reduced-density amorphous InGaZnO4 (ρ = 5.24 g cm⁻³), O atom (neighbours Ga at 1.81 Å (which has 3 O), Ga at 1.86 Å (4 O), Zn at 2.13 Å (4 O); 3.41 Å from the defect) at an O vacancy (charge +1; the missing O was bonded to 2 Ga and 1 Zn; nearest metals Ga at 1.8 Å, Ga at 1.8 Å, Zn at 2.1 Å, Zn at 2.9 Å and Zn at 3.6 Å)
functional: LAK on r²SCAN geometries
remark: not checked against measurements; a learned potential made the glass; the structure isn't a minimum in HSE06; this form is never the stable one in HSE06
isotropic ¹⁷O hyperfine constant a_iso: -35.8 MHz
principal ¹⁷O hyperfine coupling constant of smallest magnitude: -23.5 MHz
intermediate-magnitude principal component of the oxygen-17 hyperfine interaction: -24.0 MHz
largest-magnitude principal value of the ¹⁷O hyperfine tensor: -59.8 MHz

Ga-Zn-O in the amorphous phase (Ga:Zn at. ratio 5:1), O atom (neighbours Ga at 1.85 Å (which has 4 O), Zn at 1.88 Å (4 O), Zn at 1.91 Å (5 O); 5.19 Å from the defect) at an O vacancy holding one H (charge 0; as H on metal; the missing O was bonded to 3 Ga; nearest metals Ga at 1.8 Å, Ga at 1.9 Å, Ga at 2.3 Å, Ga at 2.9 Å and Ga at 3.3 Å)
functional: DFT-r2SCAN
remark: not checked against measurements; a learned potential made the glass; this form is never the stable one in HSE06
isotropic ¹⁷O hyperfine constant a_iso: -76.0 MHz
principal ¹⁷O hyperfine coupling constant of smallest magnitude: -60.0 MHz
intermediate-magnitude principal component of the oxygen-17 hyperfine interaction: -61.0 MHz
largest-magnitude principal value of the ¹⁷O hyperfine tensor: -105 MHz